DFT results

| compound | case | theory | remark | transition level above valence band of bixbyite In2O3 (+2/+1) [eV] |
|---|---|---|---|---|
| V_O near the a-Al2O3/bixbyite-In2O3(001) interface | bixbyite In2O3, d = 4.8 Å from interface 2, 4 In neighbours | r2SCAN | one site in one model; not converged with the cell's size; the same calculation in HSE06 missed its lab check | 1.64 |